At the SevenNet-0 (machine-learned potential) level, ordered AlAs0.5P0.5 (space group P4/mmm) (remark: doubtful: the cell and its end members may not have kept one structure) shows an AlAs–AlP mixing energy (Fm-3m endmembers as reference) of 40.56 meV atom⁻¹.